Li2CuP (F-43m)
functional: DFT-PBEsol
electron effective mass: 0.61 electron masses

S5SeSn3 (P3m1, no. 156)
functional: r2SCAN+rVV10
remark: doubtful: it includes the strain energy of another functional's geometry
formation energy: -0.2 eV per atom

Hg5S4Te (R3m, no. 160)
functional: PBEsol+D3(BJ)
volume: 27 Å³ per atom

CuMgPbPt (F-43m, no. 216)
functional: DFT-r2SCAN
formation energy: -0.2 eV per atom

Ge2Si (P-3m1, no. 164), -0.75% biaxial strain in the (0001) plane
functional: r2SCANh
calculated smallest direct gap: 1.313 eV

AsO6SbSn (P312, no. 149)
functional: DFT-r2SCAN
electron effective mass: 0.34 electron masses

KSSeY (R3m, no. 160)
functional: DFT-PBEsol
bulk modulus: 43 GPa

PtGe2 (platinum digermanide) (Pnnm, no. 58)
functional: WC
density of states within about 0.2 eV of the Fermi level: 0.380 states/eV per atom

V4W (P-1, no. 2)
functional: DFT-r2SCAN
lattice constant a: 3.029 Å
lattice constant b: 5.001 Å
lattice constant c: 4.996 Å
density: 9.345 g/cm³
mean distance to the nearest neighbour: 2.596 Å
mean distance from W to its 8 nearest neighbours: 2.622 Å

Ge7Si3 (R3m, no. 160), +2.4% biaxial strain in the (11-20) plane, other dimensions held
functional: Tersoff (force field)
remark: without LO-TO splitting
highest zone-center phonon: 464 cm⁻¹

Al3AsInN2P (Cm, no. 8)
functional: DFT-r2SCAN
density of states within about 0.4 eV of the Fermi level: 0.107 states/eV per atom
highest zone-centre vibration of the computed cell: 663.9 cm⁻¹
energy of mixing from In4N2PAs and Al4N2PAs in the Cm structure: 91.82 meV/atom

CdTe5Zn4 (P3m1, no. 156), +2% biaxial strain in the (0001) plane
functional: DFT-PBEsol
lowest optical phonon at the zone centre (negative if imaginary): 15.39 cm⁻¹

CGe4Si2Sn (Pm, no. 6)
functional: DFT-HSE06
formation energy: 0.4 eV per atom

SiSn (P-6m2)
functional: HSEsol
calculated band gap: 0.6 eV

AgAl4Pd5 (P4/mmm, no. 123)
functional: DFT-r2SCAN
volume: 15 Å³ per atom

Ge2HfO8Sn (Cmmm, no. 65)
functional: OFR2
calculated smallest direct gap: 1.954 eV

AlN4ScY2 (I-4, no. 82)
functional: DFT-HSE06
calculated band gap: 3.3 eV

ClNaSSr (R3m, no. 160)
functional: DFT-PBEsol
bulk modulus: 28 GPa

Hf3S4Te2 (P3m1, no. 156)
functional: rVV10
calculated band gap: 0.0 eV

CoO8S2Sr (C2/m, no. 12)
functional: PBEsol+DMFT
largest lasting moment of a d shell in the paramagnet: 2.883 μB
largest instantaneous moment of a d shell: 2.904 μB

MgP4 (magnesium tetraphosphide) (P21/c, no. 14), at 2.5 GPa
functional: DFT-PBEsol
remark: without LO-TO splitting
highest zone-center phonon: 488 cm⁻¹

NiPSr (P-6m2, no. 187)
functional: AM05
volume: 19 Å³ per atom

Ti5Te (C2/m)
functional: DFT-PBEsol
formation energy: -0.2 eV per atom

CsMg4P2As (P4/mmm)
functional: DFT-r2SCAN
remark: without LO-TO splitting
highest zone-center phonon: 357 cm⁻¹